compound, case, functional, remark, result
the reaction chd* → cyclo[CH2CHCHCHCHCH]* + H* on Ir(111) precovered with 2.5 Me-amd per nm², "1.61 nm² cell, Me-amd: N,N'-dimethylacetamidinate, chd: 1,3-cyclohexadiene", harmonic transition-state theory on RPBE//rev-vdW-DF2, "may be too fast, as any rise to the separated fragments isn't counted; the reactant is unbound in this method, so this means little", log10(kf/s⁻¹) at 200 °C 4.2; log10(kf/s⁻¹) at 300 °C 5.7; log10(kf/s⁻¹) at 400 °C 6.8
CHCF2(ads) → CCF2(ads) + H(ads) on the Rh(100) surface, -, harmonic transition-state theory on RPBE//rev-vdW-DF2, -, log10(kf/s⁻¹) at 200 °C 10.8; log10(kf/s⁻¹) at 300 °C 11.3; log10(kf/s⁻¹) at 400 °C 11.6; log10 of the backward rate constant in site⁻¹ s⁻¹ at 300 °C and unit coverages 6.0
"Ru(acac)3* -> Ru(CH3C(O)CHC(CH2)O)(acac)2* + H* on Ru(0001), CO precoverage 5.7 per nm²", "1.59 nm² cell, acac: acetylacetonate", harmonic transition-state theory on r²SCAN+rVV10//rev-vdW-DF2, "the same calculation in rev-vdW-DF2 missed its lab check on clean surfaces' barriers; may be too fast, as any rise to the separated fragments isn't counted", log10(kf/s⁻¹) at 200 °C 11.0; log10(kf/s⁻¹) at 300 °C 11.4; log10(kf/s⁻¹) at 400 °C 11.6
reaction MoH2Cp2* → MoH2(Cp)* + (Cp)* on Mo(110) precovered with 11.4 NH per nm², 1.75 nm² cell, harmonic transition-state theory on rev-vdW-DF2, "this method missed its lab check on clean surfaces' barriers; it may split as it lands; may be too fast, as any rise to the separated fragments isn't counted", log10(kf/s⁻¹) at 200 °C -6.3; log10(kf/s⁻¹) at 300 °C -3.0; log10(kf/s⁻¹) at 400 °C -0.7